{"compound": "CdGaSbSe", "space_group": "R3m", "system": "S_Sb center, site fraction 1/13", "method": "hybrid DFT (HSE06)", "remark": "doubtful", "ΔE_sub [eV]": 0.21}
{"compound": "Ta4Mo3", "space_group": "C2/m", "system": "(100) slab, 15.2 Å slab", "method": "vdW-DF3-opt1", "WF [eV]": 4.30}
{"compound": "CaPtZn3", "space_group": "Cmcm", "system": "(110) slab, 20.5 Å slab", "method": "hybrid DFT (HSE06)", "electronic density of states near the Fermi level (within about 0.2 eV) [states/eV per atom]": 0.317}
{"compound": "PdNi3", "space_group": "C2/m", "system": "(010) slab, 7.7 Å slab", "method": "PET-OMat-S (machine-learned potential)", "specific surface energy [J/m^2]": 2.02}
{"compound": "HfPd6Ag", "space_group": "P4/mmm", "system": "Cu substituting for Ag, 1 in 4", "method": "DFT (r2SCAN)", "unit-cell parameter a [Å]": 3.962, "unit-cell parameter c [Å]": 7.913, "average distance from the dopant site to its 12 nearest neighbors [Å]": 2.775, "relative change in volume per atom [%]": -0.986}
{"compound": "UIrSi3", "space_group": "I4mm", "system": "(100) surface, 8.2 Å film", "method": "PBEsol+D3(BJ)", "electronic density of states near the Fermi level (within about 0.2 eV) [states/eV per atom]": 1.502, "spin polarisation near the Fermi level [%]": 75.49, "maximum local spin moment [μB]": 2.060}
{"compound": "C15 TaCo2", "method": "DFT (r2SCAN)", "electronic density of states near the Fermi level (within about 0.4 eV) [states/eV per atom]": 1.010, "spin polarisation near the Fermi level [%]": 4.97, "maximum local spin moment [μB]": 1.458}
{"compound": "γ′-Ni3Al", "space_group": "Pm-3m", "system": "(311) slab, 5.3 Å slab", "method": "DFT-PBEsol", "average nearest-neighbor distance [Å]": 2.403, "distance between the top and bottom atomic planes of the slab [Å]": 4.106, "shortest interatomic contact [Å]": 2.376}
{"compound": "PtAl4Ge", "space_group": "P4/mmm", "method": "DFT (r2SCAN)", "volume [Å³ per atom]": 17.8}
{"compound": "ZnO2", "space_group": "Pa-3", "system": "Pd substituting for Zn, 1 in 16", "method": "hybrid DFT (HSE06)", "unit-cell parameter a [Å]": 4.901, "average distance from the dopant site to its 6 nearest neighbors [Å]": 2.196, "relative change in volume per atom [%]": 0.982}
{"compound": "ThMn12-type Be12Ti", "system": "Sc_Ti center, site fraction 1/4", "method": "DFT (r2SCAN)", "ΔE_sub [eV]": 0.40}
{"compound": "B1 InAs", "system": "W_In center, site fraction 1/16", "method": "hybrid DFT (HSE06)", "remark": "doubtful: it includes the strain energy of another functional's geometry", "ΔE_sub [eV]": 0.97}
{"compound": "Ca2Sc2Sb2P", "space_group": "I4/mmm", "system": "V_Ca^× center, 35-atom supercell, referenced to the pure elements", "method": "DFT-PBEsol", "E_f [eV]": 1.60}
{"compound": "MnAlSi", "space_group": "Pnma", "system": "(010) surface, 6.0 Å film", "method": "DFT-PBEsol", "magnetic moment [Bohr magnetons per atom]": 0.36}
{"compound": "Sc6GeSe2S3", "space_group": "C2/m", "method": "PET-OMat-S (machine-learned potential)", "Voigt–Reuss–Hill shear modulus [GPa]": 48.24, "Hill-averaged Young's modulus [GPa]": 121.6, "ν (Hill average)": 0.260, "longitudinal acoustic velocity (polycrystalline average) [km/s]": 5.896, "transverse acoustic velocity v_T in polycrystalline form [km/s]": 3.357, "elastic-constant Debye temperature T_D [K]": 414.3}
{"compound": "4H-SnS2", "system": "Zn_Sn center, site fraction 1/8", "method": "hybrid DFT (HSE06)", "remark": "doubtful: it includes the strain energy of another functional's geometry", "ΔE_sub [eV]": 2.67}
{"compound": "PtPd3Te8", "space_group": "C2/m", "method": "DFT-PBEsol", "electronic density of states near the Fermi level (within about 0.4 eV) [states/eV per atom]": 0.445}
{"compound": "ordered Na0.75Li0.25N3", "space_group": "C2/m", "method": "DFT-PBEsol", "volume [Å³ per atom]": 13.3}
{"compound": "SrAg2Al3", "space_group": "P6/mmm", "system": "Au_Ag center, site fraction 1/12", "method": "DFT (LDA)", "electronic density of states near the Fermi level (within about 0.4 eV) [states/eV per atom]": 0.291}
{"compound": "VIr3", "space_group": "Pm-3m", "system": "Cu substituting for V, 1 in 8", "method": "DFT-PBEsol", "electronic density of states near the Fermi level (within about 0.4 eV) [states/eV per atom]": 0.696}
{"compound": "Ta2PtPd4", "space_group": "C2/m", "system": "(100) slab, 8.9 Å slab", "method": "DFT (r2SCAN)", "specific surface energy [J/m^2]": 2.24}
{"compound": "ThIrAl", "space_group": "P-62m", "system": "(10-10) slab, 12.3 Å slab", "method": "DFT-PBEsol", "specific surface energy [J/m^2]": 1.71}
{"compound": "ScZrSnC", "space_group": "P63mc", "system": "(10-10) slab, 11.6 Å slab", "method": "DFT (r2SCAN)", "remark": "doubtful", "electronic density of states near the Fermi level (within about 0.2 eV) [states/eV per atom]": 0.413}
{"compound": "antifluorite Mg2Ge", "space_group": "Fm-3m", "system": "Ta substituting for Mg, 1 in 32", "method": "vdW-DF2", "remark": "doubtful: the moment doesn't fit the electron count, so bands are partly filled on this k-mesh", "calculated maximum gap around the Fermi energy [eV]": 0.292, "calculated highest occupied to lowest unoccupied eigenvalue gap [eV]": 0.000, "experimental value": "undoped Mg2Ge (antifluorite, Fm-3m): band gap = 0.54 eV (298 K, indirect)"}
{"compound": "RbHgF2Br", "space_group": "P21/m", "method": "PET-MAD-S 1.6 (machine-learned potential)", "bulk modulus B [GPa]": 13}
{"compound": "ordered Cd0.5Zn0.5S0.625Te0.375", "space_group": "P3m1", "system": "V_Zn^× center (next to 3 S and 1 Te), supercell of 48 atoms", "method": "DFT (r2SCAN)", "remark": "doubtful: the moment doesn't fit the electron count, so bands are partly filled on this k-mesh", "calculated maximum gap around the Fermi energy [eV]": 0.651, "calculated highest occupied to lowest unoccupied eigenvalue gap [eV]": 0.000}
{"compound": "BaIrF6", "space_group": "R-3m", "system": "K_Ba center, site fraction 1/8", "method": "DFT (r2SCAN)", "remark": "doubtful: the run may have ended in a false, metastable or unconverged electronic or spin state", "electronic density of states near the Fermi level (within about 0.4 eV) [states/eV per atom]": 0.384, "spin polarisation near the Fermi level [%]": -77.00}
{"compound": "ZrO2", "system": "(001) film, thickness ≈ 8 Å, Se substituted for the outermost O", "method": "DFT (LDA)", "calculated E_g [eV]": 0.72}
{"compound": "La3V2N6", "space_group": "I4/mmm", "method": "DFT-PBEsol", "electronic density of states near the Fermi level (within about 0.4 eV) [states/eV per atom]": 0.235}
{"compound": "Cu3P2O8", "space_group": "R3", "system": "Ge_P center (site 2 of 2), site fraction 1/4", "method": "PET-OMat-S+D3(BJ) (machine-learned potential)", "remark": "not the ground state", "ΔE_sub [eV]": 2.85}
{"compound": "InSiO3", "space_group": "P-31m", "method": "BLYP", "formation enthalpy [eV/atom]": -1.85}
{"compound": "ordered Sn0.5Ge0.5", "space_group": "C2/m", "method": "MACE-MPA-0 (machine-learned potential)", "volume [Å³ per atom]": 23.7}